Simulation summary

compound	symmetry	system	lab value	theory	result
monoclinic ordered TaSi0.5Ge1.5	C2	-	-	PBEsol	formation enthalpy -0.32 eV/atom
cubic V6WSi	Pm-3	-	-	HSE12	density of states within about 0.2 eV of the Fermi energy 0.399 states/eV per atom
monoclinic Li2Sn2Se3	C2/m	-	-	optB88-vdW	formation enthalpy -0.81 eV/atom
cubic calcium fluoride (CaF2)	Fm-3m	+2.25% shear strain between [001] and [110]	unstrained CaF2 (Fm-3m): exciton binding energy = 1 eV (single crystal, from exciton peak to conduction band bottom, spectra accuracy about 0.6 eV, X-ray emission/quantum yield spectra); unstrained CaF2 (fluorite, Fm-3m): refractive index = 1.434 (visible light)	HSE06+BSE	binding energy Eb of the lowest-energy direct exciton 1.313 eV; EX (lowest bright state) 8.370 eV; refractive index at 589 nm including excitonic effects 1.573